First-principles data

| crystal | symmetry | case | functional | result |
|---|---|---|---|---|
| HgZnS2 | P3m1 | - | DFT-LDA | lowest optical phonon at the zone centre (negative if imaginary) 11.35 cm⁻¹ |
| CoScSi | Pnma, orthorhombic | ε = -2.25% along [100], all other strain components zero | DFT (PBEsol) | mean distance to the nearest neighbour 2.407 Å; shortest distance from Sc to its first shell of neighbours 2.663 Å; longest distance from Sc to its first shell of neighbours 3.276 Å |